| formula | space group | system | method | remark | highest zone-center phonon frequency [cm⁻¹] |
|---|---|---|---|---|---|
| Cu<sub>2</sub>AuPtPd | Cm | external pressure of 5 GPa | r²SCAN | without LO-TO splitting | 218 |
| Ir<sub>4</sub>CaSrGe<sub>4</sub> | Cmmm | - | HISS | without LO-TO splitting | 272 |
| NaScTe<sub>2</sub> | P-42<sub>1</sub>m | using the ScAgTe<sub>2</sub> cell parameters | AM05 | without LO-TO splitting | 279 |
| BeZn3Te4 | P-43m | - | PBEsol+D3(BJ) | without LO-TO splitting | 453 |
| cesium auride | Fm-3m | - | optPBE-vdW | without LO-TO splitting | 55 |
| Ti2PtCuAl2 | P-6m2 | - | MACE-MPA-0 (machine-learned potential) | without LO-TO splitting | 347 |
| AlB2-type niobium diboride | - | - | HSE | without LO-TO splitting | 819 |
| InLa<sub>2</sub>SbTe<sub>6</sub> | Cm | - | MACE-MPA-0+D3(BJ) (machine-learned potential) | without LO-TO splitting | 161 |